Crystal & System & Functional & Remark & log10 θ$_{eq}$ of the intact molecule at 250 °C, neglecting reactions \\
\hline
methylated a-SiO$_{2}$ (SiOCH model) with 2.8 Si-CH$_{3}$ and 1.4 OH per nm² & (1-ethyl-1,4-cyclohexadiene)(ethylbenzene)ruthenium adsorbed, cell footprint 1.45 nm², gas pressure set to 10 Pa & transition-state theory on r2SCAN+rVV10 & not checked against measurements; one patch of a glass that a learned potential made; the slab may have a lower form & -6.7 \\